{"compound": "WSSe", "space_group": "Pnnm", "system": "two-dimensional structure, 1 layer", "method": "HSE06+D3", "cleavage energy [J/m2]": 0.37}